First-principles data

| compound | space group | case | theory | remark | ω_max(Γ) [1/cm] |
|---|---|---|---|---|---|
| SnZn3S4 | #123 | - | HISS | without LO-TO splitting | 314 |
| gamma-PbCsI3 | - | - | HSE06 | without LO-TO splitting | 115 |
| CuAl2-type CuIn2 | - | - | HSE06 | without LO-TO splitting | 168 |
| VLiMgO4 | #63 | under an applied pressure of 2.5 GPa | PET-OMAD-S+D3(BJ) (machine-learned potential) | without LO-TO splitting | 919 |
| BiYK2S4 | #10 | under uniaxial strain of +2.25% in the [100] direction, other dimensions fixed | PBEsol | without LO-TO splitting | 258 |
| AlBN2 | R3m | at 6 GPa | PBEsol | without LO-TO splitting | 1044 |
| Cd2CaGeSi | #107 | - | MACE-MPA-0 (machine-learned potential) | without LO-TO splitting | 327 |
| Ta2P3 | #187 | - | r2SCAN | without LO-TO splitting | 532 |